1. Ni$_{3}$In$_{2}$Bi$_{5}$ (I4/mmm): r2SCAN+rVV10 total magnetic moment per atom 0.00 μB/atom
2. Ti$_{9}$Fe$_{2}$Ru$_{18}$B$_{8}$ (P4/mbm): r2SCAN meta-GGA total magnetic moment per atom 0.00 μB/atom [lab value: Ti9Fe2Ru18B8 (phase not stated): saturation moment per atom 0.0324 μB (5 K, at 7 T)]
3. Y$_{2}$CoSnO$_{6}$ (P2$_{1}$/c): HSE06+D3 total magnetic moment per atom 0.00 μB/atom
4. Ba$_{2}$ZnZrS$_{5}$ (Pmc2$_{1}$): r2SCAN meta-GGA total magnetic moment per atom 0.00 μB/atom
5. NaFe3Pt2O9 (R-3c): r2SCAN+U (remark: the magnetic order is undecided) total magnetic moment per atom 0.33 μB/atom
6. AlSi2Bi (R3m): r2SCAN+rVV10 total magnetic moment per atom 0.00 μB/atom
7. La$_{2}$CoAs$_{4}$ (Pm): r2SCAN meta-GGA total magnetic moment per atom 0.00 μB/atom
8. CaCuNiTe$_{3}$ (Pm): r2SCAN meta-GGA total magnetic moment per atom 0.00 μB/atom
9. Ca$_{7}$Ru$_{2}$O$_{12}$ (R32): r2SCAN meta-GGA total magnetic moment per atom 0.00 μB/atom
10. InMoO (P$\bar{3}$m1): r2SCAN meta-GGA total magnetic moment per atom 0.00 μB/atom
11. AgFeO(SeO$_{3}$) (P1): r2SCAN+U+rVV10 total magnetic moment per atom 0.00 μB/atom
12. SiSe (R$\bar{3}$m): r2SCAN+rVV10 total magnetic moment per atom 0.00 μB/atom